Calculated properties

According to HISS, a Si dangling bond with three O neighbors and an added Br atom near the polar 4H-SiC/SiO$_{2}$ interface (4.6 Å into a-SiO$_{2}$ from interface 1 (a-SiO$_{2}$ on Si-face (0001) 4H-SiC)) (remark: one site in one model; the site was built around H, so may be tight; a lower structure may be missing; not checked against measurements) has a reaction energy ΔE for passivation with Br$_{2}$ molecules as the atom reservoir (ΔE < 0 if exothermic, E$_{F}$ at midgap in 4H-SiC) of -2.22 eV and a defect passivation reaction energy from HBr evolving 1/2 H$_{2}$, exothermic negative, E$_{F}$ at midgap of 4H-SiC of -1.65 eV. According to HISS, a Si dangling bond (backed by three Si) with added Br near the interface of SiO2 on Si0.75Ge0.25(001) strained to Si (Si$_{0.75}$Ge$_{0.25}$ side of interface 2, d = 0.8 Å) (remark: one site in one model; the site was built around H, so may be tight; a lower structure may be missing; not checked against measurements) has a passivation energy referenced to molecular Br$_{2}$ (negative = exothermic, E$_{F}$ at mid-gap of Si$_{0.75}$Ge$_{0.25}$) of -1.40 eV and a HBr-based passivation reaction energy with 1/2 H$_{2}$ by-product (negative if exothermic), Fermi energy at mid-gap of Si$_{0.75}$Ge$_{0.25}$ of -0.84 eV.